DFT results

Formula; Space group; Case; Functional; κ-weighted median phonon group velocity for transport along the least conductive direction [km/s]; Median phonon lifetime (heat-carrying modes, minimum-κ direction) [ps]
Ca2BiO6As; Cmc21; calculated at 300 K; r²SCAN; 1.7; 5.0